DFT results

orthorhombic Al5 Au3 Mg1 (Imm2, #44), temperature: 1250, phases: both
functional: r²SCAN
remark: with its light atoms made heavier
AIMD mean self-diffusion coefficient of the liquid at 1250 K: 3.3 10⁻⁵ cm²/s